Computed values

[harmonic transition-state theory on RPBE//rev-vdW-DF2] reaction CO* → C* + O* on Rh(111) precovered with 4.0 CHC per nm², 1.01 nm² of surface per periodic cell (remark: the surface itself rearranges; the layer rearranges into a lower form than its reference; the barrier may be too high, as the path starts above the reactants' lowest state; the layer rearranges into a higher form than its reference, and a lower one may exist): log10 of the reverse rate constant in s⁻¹ at 300 °C, per site at unit coverages = -2.6